DFT results

* gaseous W(NMe2)⁻, quintet, anion of: (dimethylamido)tungsten: ωB97X-D3(BJ) W–N distance 2.014 Å
* gaseous W(NtBu)2Me2: PBE0-D3(BJ) distance from the central W to the ligand N atom 1.744 Å, distance from the central W to the ligand C atom 2.121 Å, IAO atomic charge at the W centre 1.44 e, net Bader charge on the W center 2.34 e
* gas-phase reaction of WF<sub>6</sub> with Al(N(CH<sub>3</sub>)<sub>2</sub>)3 giving W(N(CH<sub>3</sub>)<sub>2</sub>)F<sub>5</sub> and Al(N(CH<sub>3</sub>)<sub>2</sub>)2F by ligand exchange: ωB97X-D3(BJ) length of the newly formed W–N bond in the first product 1.91 Å, MBO(W–N) for the new bond in the first product 1.33, Hirshfeld partial charge on the W atom of the first product 0.89 e, Al-F bond length in the second product (bond formed by the reaction) 1.66 Å, MBO(Al–F) for the new bond in the second product 1.05, Hirshfeld charge on Al in the second product 0.64 e
* gaseous W(NH2)3⁺, triplet, cation of: triamidotungsten: ωB97X-D3(BJ) (remark: a ground state's spin is unsure) centre-to-ligand W–N distance 1.901 Å, smallest N–W–N bond angle 112 °, widest N–W–N angle 128 °
* gaseous W(NMe2), name: (dimethylamido)tungsten: ωB97X-D3(BJ) W–N distance 1.876 Å
* gaseous W(NtBu)2Et2: PBE0-D3(BJ) distance from the central W to the ligand N atom 1.746 Å, distance from the central W to the ligand C atom 2.124 Å, IAO atomic charge at the W centre 1.40 e, net Bader charge on the W center 2.32 e
* the gas-phase protolysis WH2Cp2 + N2H4 → WH(NH2NH)Cp2 + H2: ωB97X-D3(BJ) length of the newly formed W–N bond in the first product 2.05 Å, MBO(W–N) for the new bond in the first product 1.10, Hirshfeld partial charge on the W atom of the first product 0.31 e, new H-H bond length (product 2) 0.76 Å, Mayer BO (new H-H bond, product 2) 1.00
* intermediate of the gas-phase reaction WCl5 + Si(NH2)4 → W(NHSi(NH2)3)Cl4 + HCl, doublet, whose only reacting bonds are the old H-N and the new W-N; second reactant: a molecular model of an amino group; surface modeled: silicon nitride: ωB97X-V additional inter-reactant W–N bond distance 2.21 Å, Mayer bond order of the additional W–N bond between the two reactants 0.64, additional inter-reactant Cl–Si bond distance 3.20 Å, Mayer bond order of the additional Cl–Si bond between the two reactants 0.16, additional inter-reactant Cl–H bond distance 2.28 Å, Mayer bond order of the additional Cl–H bond between the two reactants 0.15
* Cu (space group Fm-3m), W-N pair (W on Cu's site and interstitial N), 108-site supercell: r2SCAN distance between the tungsten and nitrogen atoms in the most energetically favorable arrangement found 1.86 Å